silicon at a Σ5 (001) twist grain boundary in face-centered cubic rhodium, substituting for Rh, 1.38 solute atoms per nm²
functional: r2SCAN
smallest distance between an silicon atom and any rhodium atom: 2.32 angstrom
Bader partial charge on the Si solute: 0.94 e
expansion normal to the boundary relative to the clean boundary: -0.03 angstrom